DFT results

gaseous SiF3(hfac)⁻, doublet, anion of: trifluoro(hexafluoroacetylacetonato)silane | ωB97X-D3(BJ) | narrowest F–Si–O angle 86 deg | largest F–Si–O bond angle 177 deg | bond angle ∠(O–Si–O) 93 deg